DFT results

Crystal, Space group, Case, Theory, Remark, Result
VN, P63/mmc, -2% biaxial strain in the (0001) plane, PET-OMat-S (machine-learned potential), -, strain energy 13.82 meV per atom; average of the two in-plane principal stresses (tension taken as positive) -13.37 GPa
CaTaFe4, F-43m, +3% biaxial strain in the (001) plane, PBEsol, doubtful, strain energy 13.11 meV per atom
Si₅C₃Ge₂, "Imm2, orthorhombic", +1% biaxial strain in the (001) plane, PET-OMat-S (machine-learned potential), -, strain energy 1.788 meV per atom; average of the two in-plane principal stresses (tension taken as positive) 2.040 GPa
Sc3InAlN5, R3m, +1.2% biaxial strain in the (0001) plane, PET-OMat-S (machine-learned potential), -, strain energy 4.507 meV per atom; average of the two in-plane principal stresses (tension taken as positive) 5.270 GPa
HfN, "P6₃/mmc, hexagonal", -1% biaxial strain in the (0001) plane, PET-MAD-S 1.6 (machine-learned potential), -, strain energy 3.813 meV per atom; average of the two in-plane principal stresses (tension taken as positive) -5.519 GPa
HfSnPtSe6, P3m1, +2% uniaxial strain along [1-100], PBE+D3(BJ), -, strain energy 2.914 meV per atom; applied uniaxial stress (σ > 0 for tension) 2.040 GPa
CoNi₂Cu, "P2/m, monoclinic", -2.4% uniaxial strain along [010], MACE-MPA-0 (machine-learned potential), -, strain energy 5.632 meV per atom; applied uniaxial stress (σ > 0 for tension) -7.015 GPa
BaSrHfTiO₆, "Pmmm, orthorhombic", -0.75% uniaxial strain along [001], MACE-MPA-0 (machine-learned potential), -, strain energy 0.614 meV per atom; applied uniaxial stress (σ > 0 for tension) -1.942 GPa
Cd2SSe, P-4m2, -3% biaxial strain in the (001) plane, RPBE, -, strain energy 7.952 meV per atom; average of the two in-plane principal stresses (tension taken as positive) -1.445 GPa
TiMoN, I41md, "+1.6% biaxial strain in the (001) plane, other dimensions held", SevenNet-l3i5 (machine-learned potential), -, strain energy 10.59 meV per atom; average of the two in-plane principal stresses (tension taken as positive) 8.230 GPa
nickeline (NiAs), -, +2.25% uniaxial strain along [11-20], PET-MAD-S 1.6 (machine-learned potential), -, strain energy 3.155 meV per atom; applied uniaxial stress (σ > 0 for tension) 3.283 GPa
In₄TeSeS₂, "P3m1, trigonal", -1.5% biaxial strain in the (0001) plane, PBE+D3(BJ), -, strain energy 3.119 meV per atom; average of the two in-plane principal stresses (tension taken as positive) -1.173 GPa
chalcopyrite CuInTe₂, -, +2.25% biaxial strain in the (110) plane, PBE+D4, -, strain energy 7.995 meV per atom; average of the two in-plane principal stresses (tension taken as positive) 1.831 GPa
Fe3Ni2, C2/m, -0.75% uniaxial strain along [001], PET-OMat-S (machine-learned potential), -, strain energy 0.585 meV per atom; applied uniaxial stress (σ > 0 for tension) -2.282 GPa
Zr₂Ti₂Si₃Ge, "Pm, monoclinic", -1.2% biaxial strain in the (100) plane, PET-OMat-S (machine-learned potential), -, strain energy 3.942 meV per atom; average of the two in-plane principal stresses (tension taken as positive) -3.135 GPa
Fe₅Ni, "R3̄m, rhombohedral", -0.8% biaxial strain in the (11-20) plane, MEAM (force field), -, strain energy 0.822 meV per atom; average of the two in-plane principal stresses (tension taken as positive) -1.252 GPa
Zn₂SSe, "P3m1, trigonal", +1.5% uniaxial strain along [11-20], Stillinger-Weber (force field), -, strain energy 1.229 meV per atom; applied uniaxial stress (σ > 0 for tension) 1.245 GPa
Ruddlesden-Popper Sr3Mo2O7, I4/mmm, +2% biaxial strain in the (001) plane, RPBE, doubtful, strain energy 8.378 meV per atom
ZrSnSSe₃, -, "2D sheet, +2.4% uniaxial strain along a shortest lattice vector", MACE-MPA-0 (machine-learned potential), -, strain energy 3.907 meV per atom; 2D uniaxial stress σ (positive in tension) 1.198 N/m
Cr3Si-type Nb₃Sb, -, -1% uniaxial strain along [110], PET-MAD-S 1.6 (machine-learned potential), -, strain energy 1.169 meV per atom; applied uniaxial stress (σ > 0 for tension) -2.045 GPa
rutile TiO2, P42/mnm, "+2% uniaxial strain along [100], other dimensions held", GFN1-xTB (tight binding), -, strain energy 2.263 meV per atom; applied uniaxial stress (σ > 0 for tension) 3.841 GPa
stishovite (SiO₂), "P4₂/mnm, tetragonal", -3% uniaxial strain along [100], BKS (force field), -, strain energy 11.33 meV per atom; applied uniaxial stress (σ > 0 for tension) -15.77 GPa
Mn₃CuAu₂Sn₂, "Amm2, orthorhombic", -1% uniaxial strain along [100], PET-OMat-S (machine-learned potential), -, strain energy 0.480 meV per atom; applied uniaxial stress (σ > 0 for tension) -0.899 GPa
ScIn₇N₈, "C2/m, monoclinic", -2% uniaxial strain along [001], PET-OMat-S (machine-learned potential), -, strain energy 3.838 meV per atom; applied uniaxial stress (σ > 0 for tension) -4.923 GPa
Cs₂Zn₃ZrF₁₂, "R3̄m, rhombohedral", +2.4% biaxial strain in the (0001) plane, LDA, -, strain energy 5.935 meV per atom; average of the two in-plane principal stresses (tension taken as positive) 2.452 GPa
RuCo₇, "Amm2, orthorhombic", -1% uniaxial strain along [010], SevenNet-l3i5 (machine-learned potential), -, strain energy 1.019 meV per atom; applied uniaxial stress (σ > 0 for tension) -2.878 GPa
Sn3V2O8, -, "sheet, +3.6% biaxial strain in its plane", PET-OMat-S (machine-learned potential), -, strain energy 5.246 meV per atom; average in-plane stress (tensile positive) 0.798 N/m
W₄S₃Se₅, "Cm, monoclinic", +3% uniaxial strain along [010], PBE+D3(BJ), -, strain energy 9.980 meV per atom; applied uniaxial stress (σ > 0 for tension) 5.570 GPa
rutile GeO₂, -, +2% biaxial strain in the (100) plane, PBE, -, strain energy 8.518 meV per atom; average of the two in-plane principal stresses (tension taken as positive) 7.258 GPa
TiSi₃O₈, "P4̄m2, tetragonal", +2% uniaxial strain along [001], rigid-ion Morse (force field), -, strain energy 1.603 meV per atom; applied uniaxial stress (σ > 0 for tension) 1.435 GPa
Pb4SnS3Te2, I4mm, "+2% uniaxial strain along [110], other dimensions held", LDA, -, strain energy 4.361 meV per atom; applied uniaxial stress (σ > 0 for tension) 2.459 GPa
ZrMoSi₄, "P2, monoclinic", "+1.6% biaxial strain in the (010) plane, other dimensions held", MACE-MPA-0 (machine-learned potential), -, strain energy 9.585 meV per atom; average of the two in-plane principal stresses (tension taken as positive) 6.184 GPa